Calculated properties

r²SCAN+rVV10 gives one H2 molecule in SiO2 (amorphous) (solute at rest in its lowest-energy site in one amorphous cell, centred 3.22 Å from the nearest atom of the solute-free host, minimum solute–host separation r(H–O) = 2.97 Å) (remark: a learned potential made the glass) a q_Bader(molecule) of 0.00 e, a molecular bond distance d_mol of 0.746 Å, a maximum displacement d_max of any glass atom of 0.03 Å and a strain energy E_strain of the host glass of 0.00 eV.